{"compound": "the reactant complex of the gas-phase ligand exchange MoO2Cl2 + Al(CH3)3 → MoO2(CH3)Cl + Al(CH3)2Cl", "system": "singlet", "method": "PBE0-D3(BJ)//ωB97X-D3(BJ)", "remark": "not checked against measurements", "298 K enthalpy referenced to the isolated reactants [kJ mol⁻¹]": -41.9}